* single gas-phase pair of neutral Li and Au atoms, lowest state found, referenced to the free atoms: scalar-relativistic Hartree-Fock (remark: not checked against measurements) interaction energy (0.9 Å apart) 53.30 eV, interaction energy (1 Å apart) 34.34 eV, interaction energy (1.1 Å apart) 22.18 eV, interaction energy (1.2 Å apart) 14.36 eV, interaction energy (1.3 Å apart) 9.253 eV, interaction energy (1.4 Å apart) 5.851 eV
* low-density amorphous InGaZnO4 (mass density 4.75 g/cm³) containing an F_i defect, electron chemical potential at the CBM, ½F2 as the reservoir: DD-PBE0 (remark: a learned potential made the glass; not checked against measurements) standard deviation over sites of the formation energy (charge -1) 0.25 eV
* anatase polymorph of TiO2 with 1 O-site vacancy and substitution of 2 Ti by Al per 24 formula units, lowest-energy configuration found, relaxed to zero stress, space group P2/m, parent anatase axes with a ≤ b: PBEsol on r2SCAN+rVV10 geometries (remark: not checked against measurements) mean Born effective charge of Ti along a 6.36 e, mean Born effective charge of Ti along b 6.17 e, mean Born effective charge of Ti along c 5.54 e, mean Born effective charge of Al along a 3.83 e, mean Born effective charge of Al along b 2.75 e, mean Born effective charge of Al along c 3.59 e
* ordered Ge0.25Si0.75 (P-4m2, no. 115), lithium dopant on a germanium site, ordered alloy: DD-RSH-CAM (remark: this method missed its lab check) highest stable charge 1 e